Computed values

* delafossite ScCuO2 [R-3m], Fe substituting for Cu, 1 in 7: TM (remark: doubtful: it includes the strain energy of another functional's geometry) energy of substitution 0.71 eV
* Sb3SiTi2 [P-4m2], cadmium at the antimony position (9-fold site), 1 of 12 replaced: DFT-PBEsol energy of substitution 1.25 eV
* SrMgRh2Ge2 [P4mm], Ga substituting for Ge (site 1 of 2), 1 in 8: MACE-MPA-0 (machine-learned potential) energy of substitution 0.23 eV
* Sc3RuAl2 [P4/mmm], Ni substituting for Ru, 1 in 4: vdW-DF-cx (remark: doubtful: it includes the strain energy of another functional's geometry) energy of substitution 0.48 eV
* Li8N2Te [I41md], arsenic at the nitrogen position, 1 of 8 replaced: DFT-r2SCAN energy of substitution -0.21 eV
* CoRhV6 [Pm-3], nickel at the cobalt position, 1 of 4 replaced: DFT-r2SCAN energy of substitution -0.05 eV
* α-PbO2-type SnO2 [Pbcn], Re substituting for Sn, 1 in 8: r²SCAN+D3(BJ) energy of substitution 1.65 eV
* full-Heusler Co2GaMn, nickel at the cobalt position, 1 of 16 replaced: DFT-PBEsol energy of substitution -0.15 eV